Li5Sn (space group P6/mmm)
functional: isotropic Eliashberg theory in r²SCAN
superconducting temperature by isotropic Eliashberg theory: 1.5 K

Tm2CdGe2 (space group P4/mbm), (211) surface
functional: r²SCAN
surface energy: 1.1 J/m2